First-principles data

In3Ga3N4As2 (P3m1) was studied in PET-OMAD-S (machine-learned potential), where its min. optical phonon freq. at Γ (imag. as negative) equals 40.47 1/cm.
Within DFT (PBE), tetragonal MgNa<sub>4</sub>Te<sub>2</sub>Cl<sub>2</sub> (I4/mmm) (-0.75% uniaxial strain along [110]) is found to have a min. optical phonon freq. at Γ (imag. as negative) of -27.04 1/cm and an orientationally averaged electronic relative permittivity ε<sub>r</sub>,∞ of 4.579.
ScAuZr2O6 (I-42m) was studied in SevenNet-l3i5 (machine-learned potential), where its min. optical phonon freq. at Γ (imag. as negative) equals -223.9 1/cm.
Within DFT (PBEsol), hexagonal MoHfN<sub>2</sub> (P-6m2) (at 3 GPa) is found to have a min. optical phonon freq. at Γ (imag. as negative) of 159.2 1/cm.
A two-dimensional structure of HfSSe (+0.8% biaxial strain in its plane) was studied in DFT (PBEsol), where its min. optical phonon freq. at Γ (imag. as negative) equals 111.1 1/cm.
Within Stillinger-Weber (force field), a sheet of W2Se3S is found to have a min. optical phonon freq. at Γ (imag. as negative) of 122.0 1/cm.
tetragonal Ga<sub>2</sub>InAs<sub>3</sub> (I-4m2) (+0.8% biaxial strain in the (001) plane) was studied in CHGNet 0.3.0 (machine-learned potential), where its min. optical phonon freq. at Γ (imag. as negative) equals 41.92 1/cm.
NbFe3 (Fm-3m) (on the lattice of NbW3) was studied in DFT (r2SCAN), where its min. optical phonon freq. at Γ (imag. as negative) equals 128.2 1/cm.
YLaAl2O6 (P21/c) was studied in SevenNet-l3i5 (machine-learned potential), where its min. optical phonon freq. at Γ (imag. as negative) equals -86.56 1/cm.
A two-dimensional structure of ZrAsBr was studied in DFT (PBEsol), where its min. optical phonon freq. at Γ (imag. as negative) equals 90.48 1/cm.
wurtzite aluminum nitride (P6<sub>3</sub>mc) (+1% uniaxial strain along [0001]) was studied in DFT (PBE), where its min. optical phonon freq. at Γ (imag. as negative) equals 234.9 1/cm.
tetragonal PbNiCu<sub>2</sub>S<sub>4</sub> (I-4) was studied in DFT (PBEsol), where its min. optical phonon freq. at Γ (imag. as negative) equals 68.22 1/cm.
δ′-Al<sub>3</sub>Li (Pm-3m) was studied in DFT (r2SCAN), where its min. optical phonon freq. at Γ (imag. as negative) equals 224.2 1/cm.
Within SevenNet-0 (machine-learned potential), trigonal AlGaBAs<sub>3</sub> (P3m1) (-0.8% biaxial strain in the (0001) plane) is found to have a min. optical phonon freq. at Γ (imag. as negative) of 60.74 1/cm.
Pb2SnTiO6 (Amm2) was studied in SevenNet-l3i5 (machine-learned potential), where its min. optical phonon freq. at Γ (imag. as negative) equals 42.85 1/cm.
Within PET-OMat-S (machine-learned potential), rhombohedral iron palladium (R-3m) is found to have a min. optical phonon freq. at Γ (imag. as negative) of 109.3 1/cm.
WC-type niobium nitride (+2.25% biaxial strain in the (0001) plane, other dimensions held) was studied in DFT (PBEsol), where its min. optical phonon freq. at Γ (imag. as negative) equals 487.7 1/cm.
wurtzite gallium nitride (-1.2% uniaxial strain along [1-100]) was studied in Stillinger-Weber (force field), where its min. optical phonon freq. at Γ (imag. as negative) equals 171.3 1/cm.
monoclinic NiCo<sub>2</sub>Fe<sub>3</sub> (P2/m) was studied in MACE-MPA-0 (machine-learned potential), where its min. optical phonon freq. at Γ (imag. as negative) equals 82.34 1/cm.
orthorhombic Zn<sub>3</sub>Cd<sub>2</sub>SeTe<sub>4</sub> (Imm2) was studied in PET-MAD-S 1.6 (machine-learned potential), where its min. optical phonon freq. at Γ (imag. as negative) equals 31.75 1/cm.
Within DFT (PBEsol), tetragonal WGeSi (I4mm) is found to have a min. optical phonon freq. at Γ (imag. as negative) of 186.0 1/cm.
Within DFT (LDA), cubic AgLi<sub>2</sub>Sb (Fm-3m) (remark: doubtful: differences from other cells or methods may come from unequal k-meshes, smearings or other settings) is found to have a min. optical phonon freq. at Γ (imag. as negative) of 70.86 1/cm.
rhombohedral Sb<sub>2</sub>Se<sub>2</sub>Te (R-3m) was studied in PET-OMAD-S+D3(BJ) (machine-learned potential), where its min. optical phonon freq. at Γ (imag. as negative) equals 60.94 1/cm.
α-lead(II) oxide was studied in r2SCAN+rVV10, where its min. optical phonon freq. at Γ (imag. as negative) equals 86.16 1/cm.
Within DFT (PBEsol), rock-salt barium sulfide (+2% uniaxial strain along [110]) is found to have a min. optical phonon freq. at Γ (imag. as negative) of 139.2 1/cm.
GeHfO4 (P-6m2) was studied in DFT (PBEsol), where its min. optical phonon freq. at Γ (imag. as negative) equals -85.50 1/cm.
Within DFT (PBE), wurtzite indium phosphide (+4.5% shear strain between [11-20] and [1-100]) is found to have a min. optical phonon freq. at Γ (imag. as negative) of 51.84 1/cm.
Y2ScInN4 (P2/m) was studied in MACE-MPA-0+D3(BJ) (machine-learned potential), where its min. optical phonon freq. at Γ (imag. as negative) equals 111.9 1/cm.
Within DFT (PBEsol), orthorhombic tungsten tetraboride (Immm) (on the lattice of CrB4) is found to have a min. optical phonon freq. at Γ (imag. as negative) of 413.3 1/cm.
monoclinic NaKH<sub>2</sub>S<sub>2</sub> (Pm) was studied in PET-OMat-S (machine-learned potential), where its min. optical phonon freq. at Γ (imag. as negative) equals 50.12 1/cm.
Within PET-MAD-S 1.6 (machine-learned potential), tetragonal SnSi<sub>9</sub> (I-4m2) (-1% uniaxial strain along [001]) is found to have a min. optical phonon freq. at Γ (imag. as negative) of 77.64 1/cm.
Within MACE-MPA-0 (machine-learned potential), beta-lithium aluminide (-1% biaxial strain in the (111) plane) is found to have a min. optical phonon freq. at Γ (imag. as negative) of 255.4 1/cm.